Calculated properties

1. corundum (aluminium oxide), complex formed by substitutional F on the O site and substitutional La on the Al site, charge 0, spin 1/2, about C1 symmetry, nucleus: O with 4 Al at 1.87 to 2.01 Å, 1.9 Å from the atom with the most spin: DD-PBE0 on HSE06 geometries (remark: this charge is never the stable one) ¹⁷O A_iso -65.7 MHz, anisotropic ¹⁷O hyperfine coupling constant b (A∥ = a + 2b) -5.20 MHz, nuclear quadrupole coupling constant of ¹⁷O 1.70 MHz, ∫(ρ↑ − ρ↓) dV over the atom's Voronoi cell 0.053 electrons